Calculated properties

At the rev-vdW-DF2 level, a neutral Mg antisite on the Zn site (Mg_Zn) in MgLaPd2Zn in I-4m2, no. 119 (25-atom simulation cell) shows an average DOS within approximately ±0.4 eV of the Fermi level of 0.486 states/eV per atom. According to DFT (PBEsol), a (001) film of FeRh2Al8 (about 11 Å thick (on the ordered crystal's own axes), with Ga for the outermost Al) has an average DOS within approximately ±0.2 eV of the Fermi level of 0.279 states/eV per atom and a largest local magnetic moment (spin contribution) of 0.785 μ_B. According to r2SCAN meta-GGA, Nb substituting for Hf in YHfIr2 in P4/mmm (1 in 8) has an average DOS within approximately ±0.4 eV of the Fermi level of 0.632 states/eV per atom. At the DFT (PBEsol) level, In substituting for Al (site 2 of 4) in Al4HfZr2C6 in R3m (1 in 16) shows an average DOS within approximately ±0.4 eV of the Fermi level of 0.150 states/eV per atom.